When O on Si's site in diamond cubic Si (Fd-3m) (charge -1, C2v symmetry, local vibrational mode: the 2nd highest of 2, mostly of atoms other than the defect's O) is calculated with PBEsol at r²SCAN's lattice, the harmonic wavenumber (64-site cell, one k-point) is 525 cm-1.
We ran r²SCAN + T-matrix on Ca on Ge's site in diamond-cubic Ge (Fd-3m) (charge -2, Ca relaxed off the site, like an interstitial beside a vacancy) (remark: not checked against measurements) and found that its resonant phonon-scattering frequency is 1.5 THz.
When random substitution of silicon by nickel in nickel monosilicide (Pnma, no. 62) (defect-to-lattice-site ratio 12.0:100, corresponding to 24% of the silicon positions) is calculated with DFT-PBEsol (remark: the lattice partly rebuilt itself on relaxing; a cell changed shape, which a film might not allow), the root-mean-square displacement of the atoms from their lattice sites is 0.61 Å and the largest principal strain against the perfect crystal at equal volume (in any cell, uncertain by up to 2 points) is 25.8 %.
When the reaction Ta((CH3)3CN)(N(CH3)2)3(NH)* → Ta((CH3)3CN)(N(CH3)2)3* + NH* on N-terminated ε-TaN(10-11) is calculated with optB88-vdW//rev-vdW-DF2 (remark: this method puts whole depositions too far uphill), the reaction energy (each species adsorbed separately) is -0.66 eV.
When Sc on Al's site paired with one Al vacancy in Al3Sc (Pm-3m) is calculated with RPBE + transition-state theory with r²SCAN vibrations (remark: the same calculation in r2SCAN missed its lab check on diffusion in compounds), the log10 of the defect's own diffusion coefficient in cm²/s at 300 °C is -11.6.
We ran ωB97X-D3(BJ) on gaseous HfF3(NH3)⁺ (singlet, cation of: amminetrifluorohafnium) and found that its zero-point energy is 1.224 eV, its lowest harmonic wavenumber is 63 cm-1 and its highest harmonic wavenumber is 3518 cm-1.
We ran LAK on r²SCAN geometries on an O atom (bonded to 3 In and 1 Zn; 3.26 Å from the defect) at an O vacancy holding one H (charge +1; as H on metal; the missing O was bonded to 4 In; nearest metals In at 2.1 Å, In at 2.2 Å, In at 2.6 Å, In at 3.0 Å and In at 3.5 Å) in amorphous In-Zn oxide (In:Zn = 2:1) (remark: such values missed their lab check; a learned potential made the glass; the sign means little, as η is near 1) and found that its quadrupole coupling C_Q of ¹⁷O is 3.19 MHz.
When a vacuum-separated ZrO₂ (101) slab containing 7 cation planes and constructed from the non-centrosymmetric orthorhombic structure (space group Pca2_1) (polar axis [001], no adsorbates) is calculated with r²SCAN+rVV10 (remark: not checked against measurements; it may have no barrier to the lower form; only metastable), the effective coordination number in cation layer 7 (counted from the polarization's positive face) is 4.8.
When F diffusion along the Σ3 (112)[1-10] symmetric tilt grain boundary in bcc W is calculated with DFT-PBEsol (remark: the same calculation in r2SCAN missed its lab check), the segregation energy from its most stable site in bulk W (negative if bound) is -1.01 eV.
When a ligand-exchange intermediate for RhCl(CO)₂(g) + BH₃(g) → RhH(CO)₂(g) + BH₂Cl(g) (singlet, both breaking and forming bonds present) is calculated with ωB97X-D3(BJ), the entropy at 298 K and 1 bar relative to the separated reactants is -153.4 J/(mol K), the Rh-B distance (additional bond between the two reactants) is 2.43 Å, the Rh-B Mayer bond order (additional bond between the two reactants) is 0.20 and the total Hirshfeld charge on the first reactant's atoms is 0.21 e.
We ran rev-vdW-DF2//r²SCAN+rVV10 on the reaction O-H* + ZrCl4 → O-ZrCl3* + HCl on amorphous HfO₂ surface with an OH density of 6.7 nm⁻² (1.19 nm² periodic slab model) (remark: r2SCAN+rVV10 missed its lab check on barriers; includes a surface proton's move; one patch of a glass that a learned potential made) and found that its activation barrier (from the adsorbed state) is 0.93 eV.
When the 24 In atoms in am-InGaZnO₄ (defect-free quenched configuration #4) is calculated with LAK on r²SCAN geometries (remark: such values missed their lab check, which had only other elements; a learned potential made the glass), the mean size of the quadrupole coupling C_Q of ¹¹⁵In (over all) is 184 MHz, the mean size of the quadrupole coupling C_Q of ¹¹⁵In (over the 12 bonded to 5 O) is 210 MHz and the mean size of the quadrupole coupling C_Q of ¹¹⁵In (over the 10 bonded to 6 O) is 154 MHz.
When Ru(0001) with adsorbed Ru(CH₃)F₄ is calculated with RPBE//rev-vdW-DF2 (remark: the same calculation in rev-vdW-DF2 missed its lab check; some starts fell apart, so it may be short-lived), the formation energy (against Ru(s), CH4(g), HF(g) and H2(g)) is 1.99 eV.
We ran one-shot HSE06 on r²SCAN+rVV10 orbitals and geometries on a free-standing β-Ga₂O₃ (100) slab (C2/m phase) with 6 cation layers (indexed with a = 12.2 Å, b = 3.0 Å, c = 5.8 Å, (2×1) surface cell, unpassivated) (remark: not checked against measurements; the k-mesh can miss a band edge) and found that its ionisation energy (mean of both faces) is 8.18 eV, its electron affinity (mean of both faces) is 4.12 eV and its calculated band gap (counting any surface states) is 4.0 eV.
We ran CCSD(T)//PBE0-D3(BJ) on the gas-phase reaction HfCp(NH2)3 → HfCp(NH2)2 + NH2 (remark: not checked against measurements) and found that its bond dissociation enthalpy at 298 K is 425.8 kJ/mol.
When an O atom (of a hydroxyl; neighbours Zn at 1.95 Å (which has 4 O), Zn at 1.99 Å (4 O), Zn at 2.04 Å (4 O); H at 1.030 Å; 1.03 Å from the defect) at interstitial H (charge +1; as a hydroxyl; nearest metals Zn at 2.4 Å, Zn at 2.6 Å, Zn at 2.6 Å, Zn at 2.6 Å and Zn at 2.7 Å) in amorphous In-Zn oxide (In:Zn = 1:2) is calculated with LAK ΔSCF on r²SCAN geometries (remark: a learned potential made the glass; the structure isn't a minimum in HSE06; without the cell's charged background, about 0.2 eV higher per unit of positive charge), the core-level O 1s binding-energy shift (relative to its element's mean in the defect-free film) is 1.46 eV.